Computed values

Crystal & System & Theory & Remark & Result \\
\hline
Mo deposition on a Mo(111) substrate by thermal ALD with sequential exposures to (η5-C5H5)2MoH2 and NH$_3$ & doses: 10 Pa for 2 s then 100 Pa for 10 s, with 5 s purges & a mean-field microkinetic model on RPBE//rev-vdW-DF2 (worse than guessing on published processes) & this model missed its lab check; the precursor already loosens a ligand as it lands; the model has no sink for the precursor's carbon, so any that stays limits growth; saturation is unsure, as dense layers rebuild the surface; no growth of Mo, with solid Mo2C favoured; that may be false, as this functional puts deposition too far uphill & net Mo GPC at 400 °C 0.00 atoms/nm² \\
thermal ALD of MoSi2 on Si-terminated hexagonal MoSi2(10-11) from MoH2Cp2, then Si2H6 & doses: 10 Pa for 2 s then 100 Pa for 10 s, with 5 s purges & a mean-field microkinetic model on rev-vdW-DF2 (worse than guessing on published processes) & this model missed its lab check; growth from the precursor alone may be false; the model has no sink for the precursor's carbon, so any that stays limits growth; saturation is unsure, as dense layers rebuild the surface; no growth of MoSi2, with solid SiC favoured; that may be false, as this functional puts deposition too far uphill & net Mo GPC at 200 °C 0.00 atoms/nm²; net Si GPC at 200 °C 0.00 atoms/nm² \\